Calculated properties

compound, space group, case, theory, E_form at the VBM (q = +1) [eV], E_form at the VBM (q = 0) [eV], E_form at the VBM (q = -1) [eV]
monoclinic Ag3SbSe2S2, "C2, no. 5", "substitutional N on the Se site (N_Se), at the allowed chemical potentials that minimize its formation energy", r2SCAN+rVV10 with HSE06 band edges, 4.39, 3.75, 4.32